Calculated properties

With r²SCAN, we obtain for Ca2ZnRhO5 (Cmc21) a ρλ figure of merit along the worst transport axis of 825 ×10⁻¹⁶ Ω m² and a charge-current spin polarization P_j of -100 %.
Calculations on NbW2 (P-3m1, #164) with r²SCAN yield an EFG tensor eigenvalue V_zz for Nb of 2.77 ×10²¹ V/m², an electric field gradient asymmetry η at the niobium nucleus of 0.00, a magnitude of the Nb quadrupole coupling constant of 21.5 MHz, a Nb NQR frequency ν_NQR (highest line) of 3.58 MHz, an EFG tensor eigenvalue V_zz for W of -2.76 ×10²¹ V/m² and an electric field gradient asymmetry η at the tungsten nucleus of 0.00.
Calculations on Y6P2Se3S (C2/m, #12) with r²SCAN yield a color coordinate L* of 50, an a* coordinate in CIELAB color space of 38, a CIE 1976 b* coordinate of 2 and a C* value in CIELAB color space of 38.
With r²SCAN, we obtain for ScHfCo4 (F-43m, #216) a real part of the dielectric function at 633 nm of -5.5 and an imaginary part of the dielectric constant at a wavelength of 633 nm of 30.
Calculations on La6Mg5Sb (Cmmm, #65) with r²SCAN yield a modulus of rigidity (G) of 20.4 GPa, a Young's modulus (Y) of 51.9 GPa, a Poisson ratio of 0.27, a crystal density of 4.77 g cm⁻³, a hydrostatic bulk modulus of 38.1 GPa and a universal anisotropy index A^U of 2.5.
With r²SCAN, we obtain for Ca6Rh2Sn (Immm, #71) an electron count per formula unit in the interstitial region of 0.45.
With r²SCAN, we obtain for CeNiSnH (Pnma) an imaginary dielectric function ε_2 (interband only) at 3 eV of 12 and an imaginary dielectric function ε_2 (interband only) at 5 eV of 8.5.
With r²SCAN, we obtain for SrYSi4N7 (P63mc) a formation energy of -1.47 eV atom⁻¹.
Calculations on ScMg6Ag (P4/mmm, #123) with r²SCAN yield a volume of 21.3 A^3/atom.
Calculations on Mg2SiO4 (P-3m1) with r2SCAN shifted to the HSE06 gap yield a refractive index in the long-wavelength limit of 1.63, an electronic contribution to the dielectric constant of 2.64, an index of refraction at 589 nm of 1.64, a static electronic birefringence of 0.016, a birefringence at 589 nm of 0.016 and a reciprocal dispersive power of 77. In the lab, Mg2SiO4 (forsterite) shows a refractive index of 1.65 (at 589 nm, mean of principal indices). In the lab, Mg2SiO4 (forsterite, Pnma) shows a size of the birefringence of 0.035 (at 589 nm, gamma minus alpha).
With HSE06, we obtain for NbIrSn (F-43m) a calculated band-gap energy of 1.29 eV.
Calculations on Ca2AgZnF8 (P-1, #2) with r²SCAN yield an Ag magnetic moment of 0.58 μ_B.
With HSE06, we obtain for TlAgBeF4 (P21/m) a calculated E_g (direct) of 4.36 eV, a calculated E_g (with SOC) of 4.20 eV and a calculated lowest direct energy gap with spin–orbit effects of 4.29 eV.
With r²SCAN, we obtain for Na3Hg2 (P4_2/mnm, #136) a nearest-neighbour Hg–Hg distance of 2.95 Å and a closest Na–Hg contact distance of 3.12 Å.
Calculations on KLiZrSe3 (P21/m) with r2SCAN+rVV10 yield a calculated E_g (direct) of 1.33 eV.
Calculations on GdPoCl (P4/nmm) with r2SCAN+rVV10 yield a magnitude of m_s(Gd) with SOC of 6.99 μ_B.